DFT results

compound  symmetry  method  result
Cs2RbPuCl6  P2_1/c, No. 14  r2SCAN+U  m(Pu) 4.71 μ_B
RbNa2Np2O7  P-1  r2SCAN+U  heat of formation -2.7 eV per atom
ScTiCu4ZnGa  P4/mmm, No. 123  DFT-r2SCAN  average Sc Bader charge 1.52 e; average Ti Bader charge 1.36 e; average Cu Bader charge -0.64 e; average Zn Bader charge -0.19 e; average Ga Bader charge -0.12 e
Sc5Cu4Ag  P4/mmm, No. 123  DFT-r2SCAN  rigidity modulus 42.7 GPa; modulus of elasticity in tension 111 GPa; negative ratio of transverse to axial strain 0.30; mass density 5.56 g/cm3; bulk modulus of elasticity 94.6 GPa; A^U 0.22